Simulation summary

| formula | space group | method | theoretical direct band gap [eV] |
|---|---|---|---|
| NaAcN2H2 | Cm | r2SCAN | 2.66 |
| Co4Sc3Cr2V3O16 | P2_1 | HSE06 | 2.72 |